DFT results

compound & space group & method & result & measured \\
\hline
AgCd$_2$AlTe$_4$ & I-42m, No. 121 & r2SCAN+rVV10 & density 5.58 g/cm³; energy above competing phases 1 meV/atom; cohesive energy 2.91 eV/atom & - \\
Y$_5$HfN$_5$ & C2/m, No. 12 & r²SCAN & density 6.80 g/cm³; energy above competing phases 76 meV/atom; cohesive energy 6.37 eV/atom; states at Fermi level 0.27 per eV per atom & - \\
PrCr$_2$Si$_2$C & P4/mmm, No. 123 & r²SCAN & density 5.89 g/cm³; energy above competing phases 34 meV/atom; states at Fermi level 0.43 per eV per atom & - \\
Ti2Si2O7 & C2/m & r2SCAN+U+rVV10 & density 3.63 g/cm³; energy above competing phases -5 meV/atom & - \\
Bi$_4$O$_4$Se$_3$ & Cm, No. 8 & r²SCAN & density 8.62 g/cm³; energy above competing phases 49 meV/atom; cohesive energy 3.46 eV/atom & - \\
Bi$_3$TeSe$_2$ & P-3m1, No. 164 & HSE06+D3 & density 8.56 g/cm³; energy above competing phases 2 meV/atom & - \\
W$_3$Mn$_2$ & P4/mmm, No. 123 & r²SCAN & density 15.29 g/cm³; energy above competing phases 236 meV/atom; cohesive energy 5.84 eV/atom; states at Fermi level 0.84 per eV per atom & - \\
Nd$_3$Rh$_3$Si & Cmcm, No. 63 & r²SCAN & density 8.46 g/cm³; energy above competing phases 40 meV/atom; states at Fermi level 0.62 per eV per atom & - \\
HfMoN$_2$ & Pnma, No. 62 & HSE06 & density 11.72 g/cm³; energy above competing phases -1 meV/atom & - \\
Fe$_5$Co$_4$ & I4/mmm, No. 139 & r²SCAN & density 8.33 g/cm³; energy above competing phases 53 meV/atom; cohesive energy 4.85 eV/atom; states at Fermi level 0.43 per eV per atom & - \\
NdYBr$_3$ & C2/m, No. 12 & r2SCAN+rVV10 & density 5.09 g/cm³; energy above competing phases -1 meV/atom & - \\
Sc$_2$C & P-3m1, No. 164 & rev-vdW-DF2 & density 3.19 g/cm³; energy above competing phases 38 meV/atom; states at Fermi level 0.99 per eV per atom & - \\
LiMnCl$_3$ & R-3, No. 148 & r²SCAN & density 2.72 g/cm³; energy above competing phases 13 meV/atom; cohesive energy 3.53 eV/atom & - \\
Sc$_2$SnTe$_4$ & C2/m, No. 12 & r²SCAN & density 5.26 g/cm³; energy above competing phases 35 meV/atom; cohesive energy 3.98 eV/atom & - \\
Li$_2$SrAl$_2$Sn$_2$ & R-3m, No. 166 & r²SCAN & density 4.04 g/cm³; energy above competing phases -19 meV/atom; cohesive energy 3.10 eV/atom; states at Fermi level 0.10 per eV per atom & - \\
MnWO4 & P2/c & r²SCAN & density 7.35 g/cm³; energy above competing phases -89 meV/atom; cohesive energy 6.06 eV/atom & density 7 g/cm³ (huebnerite) \\